Calculations on the gas-phase reaction InH2(iBu) → InH3 + Me2C=CH2 with PBE0-D3(BJ) (remark: not checked against measurements) yield a ΔH‡ (298 K), one step of 121.8 kJ/mol and a molar entropy of activation for one step at 298 K and 1 bar of -14 J/(mol K). With r2SCAN+rVV10, we obtain for the reaction N-H* + MoO2Cl2 → N-MoO2Cl* + HCl at a full inhibitor layer of CF3COOH (bound by CF3COOH + NH2* → C2O2F3* + NH3; 3.4 per nm²), less one molecule per cell, on amorphous Si3N4 with 4.3 NH2 and 4.3 NH per nm² (1.16 nm² cell) (remark: not checked against measurements; its edge-sharing tetrahedra may be unusually reactive; one patch of a glass that a learned potential made; the slab has a lower form) an ETS relative to the separated reactants of 0.16 eV, an Ea from the adsorbed state of 1.14 eV, a ΔE, separated reactants → adsorbed products of 0.15 eV and a reaction energy between isolated reactants and isolated products of 0.24 eV. Calculations on the reaction O-H* + AlMe3 → O-AlMe2* + CH4 (AlMe3 = trimethylaluminium) at a full inhibitor layer of aniline (bound by aniline + OH* → C6H6N* + H2O; 4.5 per nm²) on a-Al2O3 with an OH site density of 7.2 sites/nm² (1.11 nm² surface unit cell, gas-phase pressure of 10 Pa) with transition-state theory on HSE06-D3(BJ)//r2SCAN+rVV10 (remark: not checked against measurements; one patch of a glass that a learned potential made; the slab has a lower form; with estimated vibrations) yield an Arrhenius activation energy for reaction from the adsorbed state (250 °C) of 1.12 eV, a log10 of the first-order rate constant for reaction of the adsorbed species, in s⁻¹, at 250 °C of 2.3, a log10 of the rate constant of the reverse reaction in s⁻¹ at 250 °C of -1.9 and a log10 of the reaction probability at 250 °C of -14.2. With r2SCAN+rVV10, we obtain for Ca-doped antipolar orthorhombic Pbca Hf0.5Zr0.5O2 with 3.12% Ca on the cation sites and 1.56% charge-compensating O vacancies on the O sites (Zr16Hf15CaO63 SQS supercell, one configuration, matched to the polar phase's (111) plane at -1% biaxial strain, own lowest-energy orientation) an effective coordination of Ca atoms of 5.9, an average length of bonds to Ca of 2.294 Å, an effective coordination of Hf atoms of 6.7, an average length of bonds to Hf of 2.123 Å, an effective coordination of Zr atoms of 6.7 and an average length of bonds to Zr of 2.143 Å. Calculations on gaseous Ga(AsH3) (name: (arsine)gallium) with ωB97M-V without VV10//ωB97X-D3(BJ) yield a dipole moment μ of 1.52 D. Calculations on an O atom (bonded to 2 Ga and 1 Zn; 3.33 Å from the defect) at interstitial H (charge -1; as a hydroxyl; nearest metals Zn at 2.4 Å, Ga at 2.6 Å, In at 2.6 Å, In at 2.7 Å and Ga at 2.9 Å) in amorphous InGaZnO4 of low density (5.24 g/cm³) with LAK on r2SCAN geometries (remark: such values missed their lab check; a learned potential made the glass; metals trap two of the electrons, and in HSE06 such forms are almost never as stable as charge +1) yield a ¹⁷O quadrupolar coupling constant C_Q of 4.57 MHz. Calculations on a free-standing 0.98 nm diameter [111] nanowire of CoSi (P213) (54 atoms per repeat, as Co27Si27) with r²SCAN (remark: this method missed its lab check on elements' work functions; partly reconstructed from the ideal cut; magnetic here, unlike the bulk, perhaps spuriously) yield a workfunction ϕ of 4.72 eV. Calculations on the metathesis reaction ScCl3 + Zn(C2H5)2 → Sc(C2H5)Cl2 + Zn(C2H5)Cl in the gas phase with collision-limit rate theory on PBE0-D3(BJ)//ωB97X-D3(BJ) (remark: not checked against measurements; no saddle was found, and the real rate may be far lower) yield a log10 of the upper-bound bimolecular rate constant in cm³/(molecule·s) at 100 °C (high-pressure limit) of -13.7, a log10 of the upper-bound bimolecular rate constant in cm³/(molecule·s) at 200 °C (high-pressure limit) of -12.6, a log10 of the upper-bound bimolecular rate constant in cm³/(molecule·s) at 300 °C (high-pressure limit) of -12.0 and a log10 of the upper-bound bimolecular rate constant in cm³/(molecule·s) at 400 °C (high-pressure limit) of -11.5. With r²SCAN, we obtain for the 15 O atoms (those within 4 Å of the defect) at an O vacancy holding one H (charge +1; as H on metal; the missing O was bonded to 1 In, 1 Ga and 2 Zn; nearest metals In at 1.9 Å, Zn at 2.0 Å, Zn at 2.1 Å, Ga at 2.2 Å and Ga at 3.6 Å) in non-crystalline In–Ga–Zn oxide with [In]:[Ga]:[Zn] = 2:1:1 (remark: not checked against measurements; a learned potential made the glass; without the cell's charged background, about 0.2 eV higher per unit of positive charge) a mean initial-state ΔEB(O 1s) relative to the same atoms with no defect of 0.04 eV. Calculations on the gas-phase ion-pair formation e⁻ + ZrCl4(OMe2) → ZrCl4⁻ + Me2O⁺ + e⁻ with r2SCAN-D4//ωB97X-D3(BJ) (remark: not checked against measurements) yield a thermochemical reaction threshold ΔE(0 K) of 8.64 eV. With optB86b-vdW on r2SCAN geometries, we obtain for Al on C's site in W2C (P-31m) (the lowest of the inequivalent sites, rich limits set by the pure elements or spontaneous vacancies, ignoring other compounds) (remark: not checked against measurements) a solution energy of Al under W-rich conditions, relative to bulk Al of 4.32 eV and a solution energy of Al under C-rich conditions, relative to bulk Al of 4.48 eV. Calculations on calcium-doped cubic rocksalt AlN (18.8% of cation sites) with a compensating nitrogen deficiency of 6.25% of the N sites (fully relaxed, single Al39Ca9N45 SQS) with PBEsol (remark: not checked against measurements) yield an a lattice parameter of 4.265 Å. Calculations on Re single atom on pristine 1T-phase TiS2 monolayer, free-standing with r2SCAN+rVV10 (remark: this method missed its lab check; a second code binds it more weakly) yield an Eb at the lowest-energy site, relative to the free atom (positive = bound) of 5.82 eV and a transition-state energy for penetration relative to the free atom of -3.99 eV. Calculations on fcc Rh Σ5 (310)[001] symmetric tilt grain boundary with S segregant (with 1.09 solute atoms per square nanometre) with PBEsol (remark: the same calculation in r2SCAN missed its lab check) yield a strongest-binding-site segregation energy, relative to the most stable site in bulk Rh (negative if bound) of -1.90 eV. Calculations on adsorbed HCO on Al-terminated Al3Ti(110) with rev-vdW-DF2 yield a nearest surface Ti distance from adsorbate C of 2.08 Å, a nearest surface Al distance from adsorbate C of 2.18 Å, a nearest surface Al distance from adsorbate O of 1.88 Å, a C–H bond length in the adsorbate of 1.10 Å and a C–O bond length in the adsorbate of 1.50 Å. With HSE06 ΔSCF on r2SCAN geometries, we obtain for an O atom (neighbours Ga at 1.83 Å (which has 4 O), Ga at 1.87 Å (4 O), Ga at 2.02 Å (6 O); 3.39 Å from the defect) at an O vacancy (charge +2; the missing O was bonded to 1 In and 2 Ga; nearest metals Ga at 2.6 Å, In at 2.7 Å, Ga at 3.1 Å, Ga at 3.3 Å and Zn at 3.4 Å) in non-crystalline In–Ga–Zn oxide with [In]:[Ga]:[Zn] = 1:4:1 (remark: not checked against measurements; a learned potential made the glass; includes a lasting rearrangement of the glass; without the cell's charged background, about 0.2 eV higher per unit of positive charge) an oxygen 1s core-level binding energy minus its mean value in the film without defects of 0.16 eV.